DFT results

At the transition-state theory on r²SCAN+rVV10 (no better than guessing on published processes) level, the initial uptake of tetrakis(dimethylamido)hafnium after the inhibitor acetylacetone (enol) (100 Pa; a full layer wherever it stays) on uncovered W(110) compared with OH/NH-terminated β-Si3N4(0001) (6.0 and 6.0 per nm² respectively) (precursor pressure of 10 Pa) (remark: this method missed its lab check on sticking probabilities; first steps on ideal surfaces, not a film's selectivity; the slab has a lower form; this approach missed its lab check on selectivity; uptake on W(110) may be too high) shows a log₁₀ of the uptake-rate ratio of W(110) to hydroxylated Si3N4 at 150 °C of -21.4, a log₁₀ of the uptake-rate ratio of W(110) to hydroxylated Si3N4 at 250 °C of -19.3 and a log₁₀ of the uptake-rate ratio of W(110) to hydroxylated Si3N4 at 350 °C of -17.8.